First-principles data

Q: What does B2GP-PLYP-D3(BJ)//ωB97X-D3(BJ) give for the electron-induced heterolytic cleavage FSO3H → HOSFO⁺ + O⁻ in the gas phase (parent molecule: fluorosulfonic acid) (remark: not checked against measurements)?
A: The thermodynamic threshold energy at 0 K is 14.07 eV.

Q: What does B2GP-PLYP-D3(BJ)//ωB97X-D3(BJ) give for e + WOF4(AsH3) → F + WOF3(AsH3)+ + 2e (dissociative ionization, gas phase) (remark: not checked against measurements)?
A: The thermodynamic threshold energy at 0 K is 12.55 eV.

Task: estimate the r2SCAN-D4//ωB97X-D3(BJ) result for the gas-phase dissociative ionization e⁻ + PtOBr → PtBr⁺ + O + 2 e⁻ (remark: not checked against measurements; a ground state's spin is unsure).
Answer: thermodynamic threshold energy at 0 K 13.79 eV

Task: estimate the r2SCAN-D4//ωB97X-D3(BJ) result for e + MgBr(NH2) → Br + Mg(NH2)+ + 2e (dissociative ionization, gas phase) (remark: not checked against measurements).
Answer: thermodynamic threshold energy at 0 K 11.39 eV

Task: estimate the ωB97M-V//ωB97X-D3(BJ) result for Si(CF3)(g) + e⁻ → Si(g) + CF3⁻(g) (remark: not checked against measurements).
Answer: thermodynamic threshold energy at 0 K 1.10 eV

Task: estimate the PBE0-D3(BJ)//ωB97X-D3(BJ) result for the gas-phase dissociative ionization e⁻ + SnF4(AsH3) → SnF4⁺ + AsH3 + 2 e⁻ (remark: not checked against measurements).
Answer: thermodynamic threshold energy at 0 K 14.31 eV

Task: estimate the ωB97M-V//ωB97X-D3(BJ) result for the gas-phase ion-pair formation e⁻ + MoCl5(NHMe) → MoCl4(NHMe)⁺ + Cl⁻ + e⁻ (remark: not checked against measurements).
Answer: thermodynamic threshold energy at 0 K 6.33 eV

Task: estimate the PBE0-D3(BJ)//ωB97X-D3(BJ) result for the reaction SnOF(g) + e⁻ → SnF⁻(g) + O(g) (remark: not checked against measurements).
Answer: thermodynamic threshold energy at 0 K 2.25 eV

Task: estimate the B2GP-PLYP-D3(BJ)//ωB97X-D3(BJ) result for the gas-phase dissociative electron attachment e⁻ + SnMe2Et → SnMeEt + CH3⁻ (remark: not checked against measurements).
Answer: thermodynamic threshold energy at 0 K 1.64 eV

Task: estimate the ωB97M-V//ωB97X-D3(BJ) result for the gas-phase dissociative ionization e⁻ + VI4 → VI3⁺ + I + 2 e⁻ (remark: not checked against measurements; includes a large, rough spin-orbit shift).
Answer: thermodynamic threshold energy at 0 K 10.17 eV

Q: What does PBE0-D3(BJ)//ωB97X-D3(BJ) give for the reaction GeClI3(g) + e⁻ → GeClI2⁻(g) + I(g) (remark: not checked against measurements)?
A: The thermodynamic threshold energy at 0 K is -1.35 eV.

Task: estimate the CCSD(T)//ωB97X-D3(BJ) result for the gas-phase dissociative ionization e⁻ + Al(NMe3) → Al + NMe3⁺ + 2 e⁻ (remark: not checked against measurements).
Answer: thermodynamic threshold energy at 0 K 8.48 eV

Q: What does ωB97M-V//ωB97X-D3(BJ) give for the electron-induced heterolytic cleavage MoO2ClBr → MoO2Cl⁺ + Br⁻ in the gas phase (remark: not checked against measurements)?
A: The thermodynamic threshold energy at 0 K is 9.60 eV.

Task: estimate the CCSD(T)//ωB97X-D3(BJ) result for the electron-induced heterolytic cleavage BCl2(AsH3) → BCl(AsH3)⁺ + Cl⁻ in the gas phase (remark: not checked against measurements).
Answer: thermodynamic threshold energy at 0 K 7.55 eV

Task: estimate the ωB97M-V//ωB97X-D3(BJ) result for the gas-phase dissociative ionization e⁻ + WMe3 → WMe2 + CH3⁺ + 2 e⁻ (remark: not checked against measurements).
Answer: thermodynamic threshold energy at 0 K 12.76 eV

Task: estimate the PBE0-D3(BJ)//ωB97X-D3(BJ) result for the gas-phase dissociative electron attachment e⁻ + CuCp(PH3) → Cu(PH3) + Cp⁻ (remark: not checked against measurements).
Answer: thermodynamic threshold energy at 0 K 1.75 eV